DFT results

crystal & symmetry & method & remark & excess enthalpy over a mechanical mixture of C2/m Nb$_3$WO$_8$ and C2/m Ta$_3$WO$_8$ [meV per atom] \\
\hline
Ta$_2$NbWO$_8$ & P$\bar{1}$, #2 & DFT-PBEsol & doubtful: the cell and its end members may not have kept one structure & -5.619 \\